{"compound": "Si-O bond breaking by HF(aq) in SiO2 modeled as a Si(OSiH3)2F-OSiH3 cluster", "system": "3 additional explicit water molecules, 1 M etchant, associative mechanism", "method": "PBE0-D3(BJ)/SMD//B3LYP-D4", "remark": "this method missed its lab check; the change with temperature is unreliable", "log10 of the reaction rate per bond in 1/s from the Eyring equation at 80 °C with 1 M etchant": 3.9}